Computed values

Crystal	Symmetry	System	Method	Remark	Highest-frequency Γ mode without LO–TO splitting [cm⁻¹]
NaZnCl3	Cmc21	-	r2SCAN+D3(BJ)	without LO-TO splitting	332
ZrTi2RuN4	R3m	-	GGA-PBEsol	without LO-TO splitting	689
Al₅N₆Sc	P4̄m2, #115	under biaxial strain of +1.6% in the (110) plane	r²SCAN	without LO-TO splitting	850
Co₂GaHf	Fm3̄m, #225	-	HISS	doubtful; without LO-TO splitting	218